DFT results

MACE-MPA-0 (machine-learned potential) predicts that orthorhombic VGeSi(110) [No. 22] (slab thickness = 4.1 Å) has a surface formation energy of 1.57 J/m^2.

DFT-PBEsol predicts that orthorhombic ZnMg2O3(001) [No. 71] (slab thickness = 4.5 Å) (remark: doubtful: it includes the strain energy of another functional's geometry) has a surface formation energy of 2.33 J/m^2.

PET-OMat-S (machine-learned potential) gives trigonal NiPdCo(11-20) [No. 156] (slab thickness = 3.9 Å) a surface formation energy of 1.89 J/m^2.

DFT-PBE predicts that the (001) surface plane of brezinaite (Cr3S4) (slab thickness = 5.4 Å) has a surface formation energy of 1.01 J/m^2.

DFT-PBEsol predicts that orthorhombic CdZnNa4S4(001) [No. 23] (slab thickness = 16.3 Å) has a surface formation energy of 0.32 J/m^2.

PET-OMat-S (machine-learned potential) gives orthorhombic Au2Pd(001) [No. 63] (slab thickness = 4.1 Å) a surface formation energy of 1.14 J/m^2.

PBE+D3 gives the (11-20) surface of CdHgSTe [R3m] (4.4 Å film) a surface formation energy of 0.31 J/m^2.

CHGNet 0.3.0 (machine-learned potential) gives tetragonal CoRuTaTi(110) [No. 99] (slab thickness = 6.4 Å) a surface formation energy of 1.24 J/m^2.

DFT-PBE gives trigonal MoTiN2(10-10) [No. 164] (slab thickness = 4.9 Å) (remark: doubtful: it includes the strain energy of another functional's geometry) a surface formation energy of 1.82 J/m^2.

vdW-DF predicts that monoclinic CoIrSi2(100) [No. 4] (slab thickness = 13.7 Å) (remark: doubtful: it includes the strain energy of another functional's geometry) has a surface formation energy of 1.92 J/m^2.

DFT-PBE predicts that tetragonal NiCoHfSi2(100) [No. 119] (slab thickness = 7.5 Å) has a surface formation energy of 2.29 J/m^2.

DFT-PBE gives cubic PtVSi(110) [No. 216] (slab thickness = 8.2 Å) a surface formation energy of 1.68 J/m^2.